CrPd₁₂Al₃ (space group P4/mmm) | r2SCAN | mean Bader charge on chromium atoms: 1.03 e | mean Bader charge on palladium atoms: -0.52 e | mean Bader charge on aluminum atoms: 1.74 e
K₂TiSb₂Se₆ (space group C2/m) | r2SCAN+rVV10 | EFG V_zz (K): -1.53 ×10²¹ V/m² | asymmetry parameter of the electric field gradient at K: 0.51 | K quadrupolar coupling magnitude: 2.23 MHz | highest ν_NQR(K): 1.16 MHz | EFG V_zz (Ti): -1.07 ×10²¹ V/m² | asymmetry parameter of the electric field gradient at Ti: 0.29
Sr6Ge5N2 (space group Pmmn) | r2SCAN | first-neighbor distance r(Ge–N): 1.89 Å | first-neighbor distance r(Sr–N): 2.44 Å | nearest-neighbour spacing d(Ge–Ge): 2.55 Å | first-neighbor distance r(Sr–Ge): 3.09 Å
Pt7InSb2 (space group I4/mmm) | r2SCAN | bare intraband plasma frequency ħω_p: 5.02 eV | lowest unscreened intraband plasma energy over electric-field directions: 4.73 eV | −ε_1/ε_2 at 633 nm: 0.38 | solar absorptivity of the opaque material: 36 % | luminous transmittance of a 10 nm thick film: 21 % | spectral width of the hyperbolic regime: 0.00 eV
Li₆OF₄ (space group Cmcm) | r2SCAN shifted to the HSE06 gap | a-axis refractive index at 589 nm: 1.44 | refractive index along the b axis at 589 nm: 1.47 | refractive index n_c at 589 nm: 1.47
Ca₂PtAuAl₄ (space group Amm2) | r2SCAN | real part of the relative permittivity at 633 nm: 0.45 | imaginary part of the dielectric function at 633 nm: 14
BaAg₂Hg₂O₄ (space group P4/nbm) | r2SCAN | B_0: 58 GPa
Zr₂As₂TeSe (space group Imm2) | r2SCAN | N(E_F): 0.068 per eV per atom
YCu2O4 (space group C2/c) | r2SCAN | second-order elastic constant C11: 242 GPa | second-order elastic constant C12: 116 GPa | second-order elastic constant C13: 127 GPa | second-order elastic constant C22: 403 GPa | second-order elastic constant C23: 123 GPa | second-order elastic constant C33: 233 GPa
dimagnesium germanide (space group P6̄2m) | r2SCAN | absorptive part of the interband relative permittivity at 3 eV: 25 | absorptive part of the interband relative permittivity at 5 eV: 5.5
InAlS2 (space group C2/c) | r2SCAN+rVV10 shifted to the HSE06 gap | refractive index in the long-wavelength limit: 2.96 | electronic dielectric constant: 8.76 | refractive index at 589 nm: 2.64 | long-wavelength refractive-index anisotropy: 1.042 | refractive-index anisotropy at 589 nm: 0.282 | direct absorption onset at α = 1 μm⁻¹: 1.17 eV
Li₂CdGe (space group Fm3̄m) | r2SCAN | absorptive part of the interband relative permittivity at 3 eV: 10 | absorptive part of the interband relative permittivity at 5 eV: 4.4
PdTa4S8 (space group P63/mmc) | r2SCAN | computed electronic band gap E_g with SOC included: 0.00 eV
TiTaPt₂ (space group P4/mmm) | r2SCAN | bulk resistivity times mean free path along the axis where the product is largest: 10.3 ×10⁻¹⁶ Ω m²
La₃Ni₃Sn (space group P6₃/m) | r2SCAN | L* (CIELAB colour): 81 | CIELAB a*: 0.00 | colour coordinate b*: 5 | chroma in the CIE L*a*b* colour space: 5
CsPuBr₂Cl₆ (space group P1̄) | r2SCAN+U | convex hull distance ΔE_hull: 71 meV atom⁻¹ | density ρ: 3.47 g cm⁻³
Sc2Ta4In3C3 (space group C2/c) | r2SCAN | occupation n_5p per In atom: 2.3 | DOS-weighted average of E − E_F over occupied In 5p states: -3.16 eV | occupation n_2p per C atom: 3.3 | DOS-weighted average of E − E_F over occupied C 2p states: -4.47 eV
CaBiO3 (space group R3) | r2SCAN | shear modulus μ: 47.5 GPa | E: 124 GPa | Poisson ratio: 0.30 | density ρ: 6.64 g cm⁻³ | inverse volume compressibility: 99.4 GPa | universal elastic anisotropy (A_U): 0.21
Y₂GaSi (space group P2₁/m) | r2SCAN | second-order elastic constant C46: 12.7 GPa
Mg2Pd2Zn15 (space group R-3m) | r2SCAN | cell volume per atom: 15.1 A^3/atom
Tl₂BaO₄ (space group Fd3̄m) | r2SCAN | non-SOC r2SCAN band gap: 1.07 eV
Zr₄GaSnN₂ (space group P6̄m2) | r2SCAN | mean Bader charge on zirconium atoms: 1.52 e | mean Bader charge on gallium atoms: -1.15 e | mean Bader charge on tin atoms: -1.02 e | mean Bader charge on nitrogen atoms: -1.97 e
Ce₃Si₂ (space group P4/mbm) | r2SCAN | formation enthalpy: -0.64 eV per atom
Na3Bi2InS6 (space group C2/m) | r2SCAN | occupation n_6s per Bi atom: 2.0 | occupied Bi 6s band centre relative to the VBM: -9.63 eV | occupation n_6p per Bi atom: 2.1 | occupation n_5s per In atom: 0.9 | occupied In 5s band centre relative to the VBM: -5.92 eV | occupation n_5p per In atom: 1.6